First-principles data

Calculations on CoCu [P-3m1] with EAM (force field) yield an arithmetic mean of the Voigt and Reuss shear moduli of 56.57 GPa, a Young's modulus (Voigt–Reuss–Hill average) of 150.1 GPa, a second-order elastic constant C11 of 250.7 GPa, a second-order elastic constant C12 of 108.8 GPa, a second-order elastic constant C13 of 82.91 GPa and a second-order elastic constant C33 of 253.1 GPa. With EAM (force field), we obtain for Co3PtCu [R3m] an arithmetic mean of the Voigt and Reuss shear moduli of 52.97 GPa, a Young's modulus (Voigt–Reuss–Hill average) of 143.1 GPa, a second-order elastic constant C11 of 250.3 GPa, a second-order elastic constant C12 of 126.5 GPa, a second-order elastic constant C13 of 104.5 GPa and a second-order elastic constant C33 of 269.0 GPa. With SevenNet-l3i5 (machine-learned potential), we obtain for Au7Ag2 [P-31m] an arithmetic mean of the Voigt and Reuss shear moduli of 14.17 GPa, a Young's modulus (Voigt–Reuss–Hill average) of 40.96 GPa, a second-order elastic constant C11 of 156.3 GPa, a second-order elastic constant C12 of 120.6 GPa, a second-order elastic constant C13 of 108.7 GPa and a second-order elastic constant C33 of 136.4 GPa. Calculations on Ta11Mo [Immm] with PET-MAD-S 1.6 (machine-learned potential) yield an arithmetic mean of the Voigt and Reuss shear moduli of 45.40 GPa, a Young's modulus (Voigt–Reuss–Hill average) of 123.2 GPa, a VRH Poisson's ratio of 0.357, a longitudinal wave velocity of the polycrystalline aggregate of 3.558 km/s, a S-wave velocity of the polycrystalline material of 1.679 km/s and an elastic-constant Debye temperature TD of 214.9 K. Calculations on In4Al2Sb3As3 [P-4m2] with PET-MAD-S 1.6 (machine-learned potential) yield an arithmetic mean of the Voigt and Reuss shear moduli of 25.74 GPa, a Young's modulus (Voigt–Reuss–Hill average) of 66.28 GPa, a second-order elastic constant C11 of 90.29 GPa, a second-order elastic constant C12 of 24.43 GPa, a second-order elastic constant C13 of 40.66 GPa and a second-order elastic constant C33 of 76.44 GPa. Calculations on Na2PtC6N6 [P-31m] with PBEsol yield an arithmetic mean of the Voigt and Reuss shear moduli of 9.04 GPa, a Young's modulus (Voigt–Reuss–Hill average) of 23.58 GPa, a second-order elastic constant C11 of 24.94 GPa, a second-order elastic constant C12 of 13.42 GPa and a second-order elastic constant C13 of 18.66 GPa. Calculations on Pd6CuAu [P2/m] with EAM (force field) yield an arithmetic mean of the Voigt and Reuss shear moduli of 45.39 GPa, a Young's modulus (Voigt–Reuss–Hill average) of 125.7 GPa, a VRH Poisson's ratio of 0.385, a longitudinal wave velocity of the polycrystalline aggregate of 4.376 km/s, a S-wave velocity of the polycrystalline material of 1.893 km/s and an elastic-constant Debye temperature TD of 259.7 K. With PBEsol, we obtain for RbMgCuTe2 [I-4m2] an arithmetic mean of the Voigt and Reuss shear moduli of 13.09 GPa, a Young's modulus (Voigt–Reuss–Hill average) of 33.51 GPa, a second-order elastic constant C11 of 60.25 GPa, a second-order elastic constant C12 of 9.21 GPa and a second-order elastic constant C13 of 13.92 GPa. Calculations on Co2Pt2Cu3 [R3m] with EAM (force field) yield an arithmetic mean of the Voigt and Reuss shear moduli of 48.99 GPa, a Young's modulus (Voigt–Reuss–Hill average) of 133.5 GPa, a second-order elastic constant C11 of 249.5 GPa, a second-order elastic constant C12 of 133.5 GPa, a second-order elastic constant C13 of 106.2 GPa and a second-order elastic constant C33 of 264.0 GPa. Calculations on Rh4Zn3P [I4/mmm] with PET-MAD-S 1.6 (machine-learned potential) yield an arithmetic mean of the Voigt and Reuss shear moduli of 75.67 GPa, a Young's modulus (Voigt–Reuss–Hill average) of 199.8 GPa, a second-order elastic constant C11 of 299.2 GPa, a second-order elastic constant C12 of 126.5 GPa, a second-order elastic constant C13 of 136.0 GPa and a second-order elastic constant C33 of 268.7 GPa. With PBEsol, we obtain for CrFe5Pd2 [I4/mmm] (remark: doubtful) an arithmetic mean of the Voigt and Reuss shear moduli of 102.9 GPa, a Young's modulus (Voigt–Reuss–Hill average) of 257.8 GPa, a second-order elastic constant C11 of 243.2 GPa, a second-order elastic constant C12 of 122.1 GPa, a second-order elastic constant C13 of 140.2 GPa and a second-order elastic constant C33 of 284.9 GPa. Calculations on V2Ir3Zn [P4/mmm] with MACE-MPA-0 (machine-learned potential) yield an arithmetic mean of the Voigt and Reuss shear moduli of 104.8 GPa, a Young's modulus (Voigt–Reuss–Hill average) of 274.1 GPa, a second-order elastic constant C11 of 421.1 GPa, a second-order elastic constant C12 of 106.9 GPa, a second-order elastic constant C13 of 189.0 GPa and a second-order elastic constant C33 of 318.8 GPa.